Simulation summary

[r2SCAN+rVV10 with HSE06 band edges] orthorhombic Ca2Sn(100)/cubic BAs(110) interface: valence-band edge of Ca2Sn above that of BAs = 0.258 eV, conduction-band edge of Ca2Sn above that of BAs = -1.12 eV